Simulation summary

Crystal  Case  Functional  Remark  ¹⁷O C_Q [MHz]
amorphous InGaZnO$_{4}$  O atom (bonded to 2 In, 1 Ga and 1 Zn; to 1 In, 1 Ga and 1 Zn without the defect; 2.61 Å from the defect) at an O vacancy holding one H (charge +1; as H on metal; the missing O was bonded to 2 In and 1 Zn; nearest metals In at 2.1 Å, In at 2.1 Å, Zn at 2.3 Å, Ga at 2.9 Å and Zn at 3.1 Å)  HSE06 on r²SCAN geometries  such values missed their lab check; a learned potential made the glass; the structure isn't a minimum in HSE06  2.49
amorphous mixed oxide of indium, gallium and zinc in the atomic proportions 10:1:1  O atom (bonded to 4 In; 3.52 Å from the defect) at an O vacancy (charge 0; the missing O was bonded to 4 In; nearest metals In at 1.9 Å, In at 2.1 Å, In at 2.3 Å, In at 2.3 Å and In at 3.4 Å)  LAK on r²SCAN geometries  such values missed their lab check; a learned potential made the glass; the sign means little, as η is near 1  1.73
amorphous Ga$_{2}$O$_{3}$  O atom (bonded to 3 Ga; 3.18 Å from the defect) at interstitial H (charge +1; as a hydroxyl; nearest metals Ga at 2.4 Å, Ga at 2.6 Å, Ga at 2.6 Å, Ga at 3.1 Å and Ga at 3.4 Å)  LAK on r²SCAN geometries  such values missed their lab check; a learned potential made the glass; includes a lasting rearrangement of the glass  4.84
amorphous In-Ga mixed oxide with a molar In-to-Ga ratio of 1:1  O atom (bonded to 2 In and 1 Ga; 2.65 Å from the defect) at an O vacancy holding one H (charge -1; as H on metal; the missing O was bonded to 3 In and 1 Ga; nearest metals In at 2.0 Å, Ga at 2.1 Å, In at 2.2 Å, In at 2.4 Å and Ga at 3.2 Å)  LAK on r²SCAN geometries  such values missed their lab check; a learned potential made the glass; it may ionize in a larger cell; metals trap two of the electrons, and in HSE06 such forms are almost never as stable as charge +1  4.32